Calculated properties

Mg3Rh2Cu3 (Pmmm)
functional: r2SCAN
volume per atom: 14.0 Å3/atom

AlIr2Hf2 (Immm)
functional: r2SCAN
volume per atom: 17.7 Å3/atom

Ga9Ni2Ba (P6/mmm)
functional: r2SCAN
volume per atom: 18.0 Å3/atom

Ti6Si2P (P-62m)
functional: r2SCAN
volume per atom: 15.3 Å3/atom

PuY3Rb4Se8 (R-3m)
functional: r2SCAN+rVV10
volume per atom: 30.6 Å3/atom

CoBaAtO6 (P312)
functional: r2SCAN+U
volume per atom: 15.1 Å3/atom

PuYBaO6 (P-31c)
functional: r2SCAN
volume per atom: 17.6 Å3/atom

HgGaPaO5 (C2/c)
functional: r2SCAN
volume per atom: 16.9 Å3/atom

Hg2AgTl2Br8 (C2/m)
functional: r2SCAN+rVV10
volume per atom: 30.1 Å3/atom

Fr3KTe2O8 (P-3m1)
functional: r2SCAN
volume per atom: 23.4 Å3/atom

TcHICl6 (P1)
functional: r2SCAN+rVV10
volume per atom: 27.6 Å3/atom

Np2NaF8 (P-1)
functional: r2SCAN
volume per atom: 14.1 Å3/atom

MnNi14Al (P4/mmm)
functional: r2SCAN
volume per atom: 10.8 Å3/atom

CrMo4W4 (Fmmm)
functional: r2SCAN
volume per atom: 15.4 Å3/atom

Ti2Sc4N3S3 (C2/c)
functional: r2SCAN
volume per atom: 13.5 Å3/atom

Ga4Ni6Ba (P-6m2)
functional: r2SCAN
volume per atom: 14.6 Å3/atom